First-principles data

| Compound | Symmetry | Case | Method | Remark | Result |
|---|---|---|---|---|---|
| Sb4O4(SO4)(OH)2 | Pca21 | Sb vacancy, site 4a at 0.1 0.41 0.16 | r2SCAN with HSE06 band edges | - | N_unpaired (q = -2) 1; N_unpaired (q = -3) 0.00 |
| Cu2Al2Te3S | C2, no. 5 | substitutional Co impurity at the Cu site (CoCu) | r2SCAN+rVV10 with HSE06 band edges | further charges may be stable | N_unpaired (q = +1) 3; N_unpaired (q = 0) 2 |